{"compound": "Sn at the (10-12)[1-210] symmetric tilt grain boundary in hcp Ru", "system": "substituting for Ru, 2.92 solute atoms per nm²", "method": "LAK + Landauer transport", "remark": "the same calculation in r2SCAN missed its lab check on pure metals' clean boundaries; may not be converged", "excess specific resistance relative to the clean boundary [fΩ m²]": 0.104, "resistance-area product [fΩ m²]": 0.654, "1 − T̄ (T̄ = mean electron transmission probability) [%]": 53.3, "Landauer conductance divided by cross-sectional area [×10¹⁵ S/m²]": 0.8149}
{"compound": "S at the Σ9 (111)/(-1-15)[1-10] asymmetric tilt grain boundary in fcc Cu", "system": "taking the place of copper atoms, 1.0 solute atoms per square nanometre", "method": "r²SCAN + Landauer transport", "remark": "this method missed its lab check on pure metals' clean boundaries; a lower structure may exist; may not be converged", "excess specific resistance relative to the clean boundary [fΩ m²]": 0.13, "resistance-area product [fΩ m²]": 0.273, "average reflection probability R for electrons incident from the (111) grain [%]": 23.0, "average reflection probability R for electrons incident from the (-1-15) grain [%]": 23.9, "Landauer conductance divided by cross-sectional area [×10¹⁵ S/m²]": 0.8596}